Calculations on Pt(111) on top of zabuyelite-type Li2CO3(001) with r2SCAN+rVV10 yield a spacing of 2.69 Å. With r2SCAN+rVV10, we obtain for K(110) on top of rhombohedral oxyfluoride-type YOF(0001) a spacing of 2.63 Å. With r2SCAN+rVV10, we obtain for Bi(0001) on top of Ga2O3(100) (β-gallia type) a spacing of 3.01 Å. Calculations on Mo(110) on top of Al2O3(01−12) (corundum type) with r2SCAN+rVV10 yield a spacing of 2.04 Å. Calculations on Pd(001) on In2O3(0001) (corundum structure) with r2SCAN+rVV10 yield a spacing of 1.91 Å. Calculations on Pt(001) on top of monoclinic tungsten trioxide-type WO3(001) with r2SCAN+rVV10 yield a spacing of 1.43 Å. Calculations on Ni(001) on top of zircon-type ZrSiO4(101) with r2SCAN+rVV10 yield a spacing of 1.90 Å. With r2SCAN+rVV10, we obtain for CuZn(110) on top of X2 oxyorthosilicate-type Y2SiO5(001) a spacing of 2.44 Å. Calculations on K(110) on top of BaO-terminated cubic perovskite-type BaTiO3(001) with r2SCAN+rVV10 yield a spacing of 2.78 Å. Calculations on Ni(001) on top of orthorhombic perovskite-type SrSnO3(001) with r2SCAN+rVV10 yield a spacing of 1.02 Å. With r2SCAN+rVV10, we obtain for Sn(100) on HfC(110) (rock salt structure) a spacing of 2.27 Å. Calculations on Ni(001) on MgO(001) (rock salt structure) with r2SCAN+rVV10 yield a spacing of 2.35 Å.